Calculated properties

r2SCAN gives rhombohedral BaMg₃Mo₆O₁₆ in R-3m a formation enthalpy of -2.30 eV per atom.
r2SCAN gives trigonal Ba₂Zr₇O₁₆ in P-31c a formation enthalpy of -3.66 eV per atom.
r2SCAN gives Cd2GeAs4 in Pnma a formation enthalpy of -0.15 eV per atom.
r2SCAN predicts that CsPr3Ru6Ir2Si6As2 in P-4m2 has a formation enthalpy of -0.89 eV per atom.
r2SCAN predicts that monoclinic Na₇Mg₈CdOF₂₃ in Pm has a formation enthalpy of -3.42 eV per atom.
r2SCAN gives LiBTeO5 in P21/c a formation enthalpy of -1.77 eV per atom.
r2SCAN gives Zr4Ge4Si in Pmmn a formation enthalpy of -0.78 eV per atom.
r2SCAN+D4 predicts that monoclinic SbO₂(OH)·H₂O in Pc has a formation enthalpy of -1.22 eV per atom.